According to MACE-MPA-0 (machine-learned potential), the Co-In compound CoIn2 [Fddd] (+1.5% uniaxial strain parallel to [001]) has an energy relative to the unstrained cell of 1.712 meV/atom and a uniaxial stress, positive in tension of 1.962 GPa.
According to PET-OMAD-S (machine-learned potential), Nb4Al [Fmmm] (+0.75% uniaxial strain along [001]) has an energy relative to the unstrained cell of 0.340 meV/atom and a uniaxial stress, positive in tension of 0.809 GPa.
According to PET-OMat-S (machine-learned potential), Sc2Ru3Co [R-3m] (+1% uniaxial strain along [0001]) has an energy relative to the unstrained cell of 1.066 meV/atom and a uniaxial stress, positive in tension of 2.175 GPa.
At the Stillinger-Weber (force field) level, HgZn4S2Te3 [Cm] ((001) in-plane biaxial strain of -2.25%) shows an energy relative to the unstrained cell of 9.389 meV/atom and a mean in-plane stress, positive in tension of -2.669 GPa.
According to PET-OMat-S (machine-learned potential), the Nb-Ir compound Nb5Ir7 [Pmm2] ((001) in-plane biaxial strain of +3.6%) has an energy relative to the unstrained cell of 48.55 meV/atom and a mean in-plane stress, positive in tension of 11.54 GPa.
According to PET-MAD-S 1.6 (machine-learned potential), the Ag-Cu compound AgCu3 [C2/m] ((001) in-plane biaxial strain of +1.2%) has an energy relative to the unstrained cell of 1.509 meV/atom and a mean in-plane stress, positive in tension of 1.476 GPa.
According to SevenNet-0 (machine-learned potential), the barium silver iridium fluoride BaAg2IrF8 [P2/m] ((100) in-plane biaxial strain of +1.5%) has an energy relative to the unstrained cell of 1.445 meV/atom and a mean in-plane stress, positive in tension of 0.900 GPa.
According to r²SCAN, D019 WCo3 ((10-10) in-plane biaxial strain of +1.6%) (remark: doubtful) has an energy relative to the unstrained cell of 8.470 meV/atom and a mean in-plane stress, positive in tension of 7.758 GPa.